First-principles data

At the PBEsol level, Mg4CuO5 (I4/mmm) (-2% biaxial strain in the (001) plane) shows a relative change in the (001) interplanar spacing of 1.741 %.
At the PBEsol level, WO3 (P4/nmm) (+1.5% biaxial strain in the (001) plane) shows a relative change in the (001) interplanar spacing of -1.105 %.
At the PBE level, tetragonal Pt2CuAl6 (I4/mmm) (ε_biax = +0.75% in the (001) plane) shows a relative change in the (001) interplanar spacing of -0.825 %.
According to PBEsol, layered perovskite KLaTiO4 (ε_biax = -2% in the (001) plane) has a relative change in the (001) interplanar spacing of 2.486 %.
At the r2SCAN level, tetragonal CoAl3 (P4/mmm) (ε_biax = +2.4% in the (001) plane) shows a relative change in the (001) interplanar spacing of -2.805 %.
At the PBE level, tetragonal Pb2AlNbO6 (P4/mmm) (ε_biax = +1% in the (001) plane) shows a relative change in the (001) interplanar spacing of -0.829 %.
According to PBEsol, tetragonal Ba8Sb4OH2 (I4/mmm) (ε_biax = -1.2% in the (001) plane) has a relative change in the (001) interplanar spacing of 0.593 %.
At the PBE level, tetragonal SnGeSi14 (P-42m) (ε_biax = -1.6% in the (001) plane) shows a relative change in the (001) interplanar spacing of 1.208 %.
At the PBE level, tetragonal FeGa2Te4 (P-42m) (ε_biax = +1% in the (001) plane) shows a relative change in the (001) interplanar spacing of -0.997 %.
At the PBE level, D8m pentamolybdenum trisilicide (ε_biax = +0.5% in the (001) plane) shows a relative change in the (001) interplanar spacing of -0.354 %.
According to PBEsol, tetragonal Ba2TiRuO6 (P4/mmm) (ε_biax = -1% in the (001) plane) has a relative change in the (001) interplanar spacing of 0.699 %.
According to PBE, trilayer nickelate La438 (ε_biax = +2% in the (001) plane) has a relative change in the (001) interplanar spacing of -1.162 %.
According to PBEsol, tetragonal perovskite SRO (I4/mcm) (ε_biax = +1% in the (001) plane) has a relative change in the (001) interplanar spacing of -0.842 %.
At the PBEsol level, TiCoAgAl (P4mm) (-3.6% biaxial strain in the (001) plane) shows a relative change in the (001) interplanar spacing of 5.562 %.
According to PBE, tetragonal MgZnO2 (P-4m2) (ε_biax = +0.75% in the (001) plane) has a relative change in the (001) interplanar spacing of -1.166 %.
According to PBEsol, Sr5Si3 (I4/mcm) (+1% biaxial strain in the (001) plane) has a relative change in the (001) interplanar spacing of -0.879 %.
At the r2SCAN level, tetragonal Ga2Al2PAs3 (P-4m2) (ε_biax = +1% in the (001) plane) shows a relative change in the (001) interplanar spacing of -0.945 %.
According to PBE, tetragonal Ba2TiSnO6 (P4mm) (ε_biax = +1% in the (001) plane) has a relative change in the (001) interplanar spacing of -0.874 %.
According to PBE, tetragonal W2AuAl5 (P4/mmm) (ε_biax = +1.5% in the (001) plane) has a relative change in the (001) interplanar spacing of -0.884 %.
According to PBEsol, Zr2FeBiTe2 (P-4m2) (-1.5% biaxial strain in the (001) plane) has a relative change in the (001) interplanar spacing of 1.421 %.
At the PBE level, Ruddlesden–Popper Sr4V3O10 (ε_biax = +1% in the (001) plane) shows a relative change in the (001) interplanar spacing of -0.789 %.
At the PBEsol level, tetragonal CdZn2O3 (I-4m2) (ε_biax = +1.5% in the (001) plane) shows a relative change in the (001) interplanar spacing of -2.359 %.
According to PBE, Zr3TiO8 (I-42m) (-1% biaxial strain in the (001) plane) has a relative change in the (001) interplanar spacing of 0.670 %.
At the PBEsol level, tetragonal ZrTa7C8 (I4/mmm) (ε_biax = -2.4% in the (001) plane) shows a relative change in the (001) interplanar spacing of 0.873 %.
At the r2SCAN level, Pb3Ti2SnO9 (P4mm) (-1.6% biaxial strain in the (001) plane) shows a relative change in the (001) interplanar spacing of 5.733 %.
At the r2SCAN level, tetragonal silver tetrafluoroaurate (I4/mcm) (ε_biax = -1% in the (001) plane) shows a relative change in the (001) interplanar spacing of 1.144 %.
At the r2SCAN level, Sn2GeC (P-4m2) (+2% biaxial strain in the (001) plane) shows a relative change in the (001) interplanar spacing of -1.656 %.
At the PBE level, tetragonal SmPtSi3 (I4mm) (ε_biax = -0.5% in the (001) plane) shows a relative change in the (001) interplanar spacing of 0.445 %.
According to PBEsol, tetragonal dimolybdenum nitride (ε_biax = +3% in the (001) plane) has a relative change in the (001) interplanar spacing of -3.045 %.
At the PBEsol level, L10 TiGa (P4/mmm) (+2.4% biaxial strain in the (001) plane) (remark: doubtful) shows a relative change in the (001) interplanar spacing of -2.308 %.
At the PBEsol level, tetragonal CZTS (I-4) (ε_biax = +1% in the (001) plane) shows a relative change in the (001) interplanar spacing of -1.290 %.
At the PBEsol level, tetragonal AgTlI2 (I4/mcm) (ε_biax = +0.5% in the (001) plane) shows a relative change in the (001) interplanar spacing of -0.464 %.